DFT results

| Formula | Space group | Case | Theory | Remark | Net spin on all the Al atoms [electrons] | Net spin on all the La atoms [electrons] | Net spin on all the O atoms [electrons] | Net spin on all the Si atoms [electrons] |
|---|---|---|---|---|---|---|---|---|
| alpha-Al2O3 | R-3c | La on Al's site next to Si on Al's site, charge 0, spin 1/2, about C1 symmetry | DD-PBE0 on HSE06 geometries | this charge is never the stable one | 0.03 | 0.03 | 0.43 | 0.51 |